Al3Co3Ti2 [P4mm] was studied in DFT (r2SCAN), where its cell length a equals 3.768 Å and its c-axis lattice parameter equals 7.403 Å.
MnRuSr4O8 [Cmmm] was studied in DFT (r2SCAN) (remark: not the ground state), where its cell length a equals 5.517 Å, its b lattice parameter equals 12.39 Å and its c-axis lattice parameter equals 5.517 Å.
S substituting for Cl in a sheet of TeAsCl (1 in 12) was studied in DFT (PBEsol), where its cell length a equals 3.847 Å, its separation of the outermost nuclei along the surface normal equals 3.221 Å, its average distance from the impurity site to the 3 nearest atoms equals 2.466 Å and its per-atom area change ΔA/A_0 equals -0.752 %.
barium disilicide [R-3m] was studied in DFT (r2SCAN), where its cell length a equals 4.023 Å and its c-axis lattice parameter equals 33.94 Å.